Compound & Symmetry & Theory & Result \\
\hline
tetragonal Cu3 Nb1 & #123 & DFT-LDA & DOS within ~0.2 eV of E$_{F}$ 0.533 states/eV per atom; Fermi velocity averaged over the Fermi surface 5.219 10⁵ m/s \\
tetragonal Ca1 N1 Pt1 & #131 & mTASK & DOS within ~0.2 eV of E$_{F}$ 0.254 states/eV per atom \\